First-principles data

τ4-FeAl3Si2 (Pbcn, no. 60); DFT (r2SCAN); formation energy from the elements -0.15 eV/atom
Zr5Sb4 (P63/mcm); DFT (r2SCAN); formation energy from the elements -0.78 eV/atom
Ba3Mn2O7 (I4/mmm, no. 139); r2SCAN+U; formation energy from the elements -2.54 eV/atom
KTeF5 (Pbcm); DFT (r2SCAN); formation energy from the elements -2.58 eV/atom